* In-Ga-Zn oxide (amorphous, 4:2:3 metal atomic ratio), O atom (bonded to 2 In and 2 Zn; 3.18 Å from the defect) at an O vacancy (charge 0; the missing O was bonded to 1 In, 1 Ga and 2 Zn; nearest metals Ga at 1.7 Å, Zn at 1.9 Å, Zn at 2.0 Å, In at 2.9 Å and Ga at 3.2 Å): r²SCAN (remark: such values missed their lab check; a learned potential made the glass) quadrupole coupling C_Q of ¹⁷O 2.57 MHz, field-gradient asymmetry η 0.52
* O vacancy near the interface between amorphous HfO2 and monolayer MoS2, HfO2 on top, 1.1 Å into the amorphous HfO2 from interface 1, total charge +2, reaction: H in the O vacancy + H on a nearby anion → the vacancy + H2: HSE06+D3(BJ) + transition-state theory with a kT/h prefactor (remark: one path at one site in one model; may include a change elsewhere in the stack; the reactants have a lower arrangement; not checked against measurements) log10 of the zero-point-corrected forward rate per second (at 125 °C) -0.6, log10 of the zero-point-corrected forward rate per second (at 400 °C) 5.2
* regular network O atom close to the interface of amorphous Al2O3 on amorphous In3GaZn2O8, 2.1 Å into the amorphous Al2O3 from interface 2, total charge +1, reaction: O-H → H on another O, sought towards the channel's middle: HISS + transition-state theory with a kT/h prefactor (remark: one path at one site in one model; an end point may not be fully relaxed; not checked against measurements) log10 of the zero-point-corrected forward rate per second (at 125 °C) 3.9, log10 of the zero-point-corrected forward rate per second (at 400 °C) 7.8
* diamond cubic silicon in #227, pair made of O in an interstitial position and a substitutional S atom (O_{i}–S_{Si}), charge +2, atom: Si with 1 O at 1.60 Å, 2 Si at 2.33 Å and 1 S at 2.37 Å, 1.6 Å from the defect: r²SCAN ΔSCF (remark: such values missed their lab check; one k-point can split like atoms by about 0.3 eV; the frozen core may make Si's shifts 10 to 20% too large) initial-state part of the Si 2p shift (relative to the perfect crystal) 1.92 eV
* non-crystalline In-Ga oxide of metal composition In:Ga = 3:1, O atom (of a hydroxyl; neighbours Ga at 1.92 Å (which has 5 O), In at 2.14 Å (6 O), In at 2.25 Å (6 O); H at 1.021 Å; 1.02 Å from the defect) at interstitial H (charge +1; as a hydroxyl; nearest metals Ga at 2.4 Å, In at 2.5 Å, Ga at 2.5 Å, In at 2.5 Å and In at 2.6 Å): r²SCAN (remark: such values missed their lab check; a learned potential made the glass; the structure isn't a minimum in HSE06) quadrupole coupling C_Q of ¹⁷O -3.79 MHz, field-gradient asymmetry η 0.16
* gaseous c-C3F6, name: hexafluorocyclopropane: ωB97M-V//ωB97X-D3(BJ) F 2p share of the orbital emptied by vertical ionization 51 %, C 2p share of the orbital emptied by vertical ionization 37 %, C 2s share of the orbital emptied by vertical ionization 7 %, share of the orbital emptied by vertical ionization that lies outside the free atoms' occupied shells 5 %, root-mean-square radius of the orbital emptied by vertical ionization 1.6 Å
* adsorbed Si2Cl6 on Ni–Si-terminated NiSi(010) (lattice constants ordered b < a < c): RPBE//rev-vdW-DF2 (remark: the same calculation in rev-vdW-DF2 missed its lab check) adsorption energy (negative if bound) 0.53 eV, formation energy (against HCl(g), SiH4(g) and H2(g)) -3.48 eV
* wurtzite GaN in P63mc, Sn on Ga's site, charge +1, no free-carrier scattering, 1e20 defects/cm³, averaged over directions: r²SCAN + T-matrix and Boltzmann transport (remark: this method missed its lab check on dopants that give free carriers; the defect's scattering is probably a little low) lattice thermal conductivity at 300 K (free paths limited by boundaries to 20 nm) 18.3 W/(m K), lattice thermal conductivity at 300 K (free paths limited by boundaries to 100 nm) 45.0 W/(m K), lattice thermal conductivity at 300 K (free paths limited by boundaries to 1000 nm) 93.7 W/(m K)
* amorphous HfO2 surface with an OH density of 6.7 nm⁻², tricarbonyl(trimethylenemethane)ruthenium adsorbed on a full inhibitor layer of acetylacetone (enol) (bound by Hacac + OH* → C5H7O2* + H2O; 3.3 per nm²), A = 1.19 nm², P = 10 Pa: transition-state theory on HSE06-D3(BJ)//r²SCAN+rVV10 (remark: not checked against measurements; one patch of a glass that a learned potential made; with estimated vibrations) log10 of the equilibrium fractional coverage by the intact molecule, ignoring reactions (250 °C) -8.9
* the reaction HCOOH* → HCO* + OH* on Mo(110) precovered with 8.9 Cl per nm², 1.12 nm² cell: optB88-vdW//rev-vdW-DF2 (remark: the same calculation in rev-vdW-DF2 missed its lab check on clean surfaces' barriers; the layer rearranges into a higher form than its reference, and a lower one may exist; it binds differently on the clean surface) energy of the transition state less that on the clean surface, both relative to the gas 2.21 eV
* GaF3(01-12) at its fivefold site, reaction Ga* + 3 F* + 3 CH3OH(g) → Ga vacancy + Ga(OCH3)3(g) + 3 HF(g) at a top Ga atom (originally bonded to 5 F), 2.01 nm² cell: rev-vdW-DF2//r²SCAN+rVV10 (remark: r2SCAN+rVV10 missed its lab check on which materials etch) overall reaction energy per atom removed 4.46 eV
* rhombohedral perovskite lanthanum aluminate, C incorporated on the Al sublattice (C_{Al}): r²SCAN with HSE06 band edges (remark: r2SCAN misplaces the host's 4f levels; the host's gap may be too narrow; this method missed its lab check) transition level above valence band (+1/0) 3.94 eV, transition level below conduction band (+1/0) 1.38 eV, transition level above valence band (0/-1) 4.40 eV, transition level below conduction band (0/-1) 0.92 eV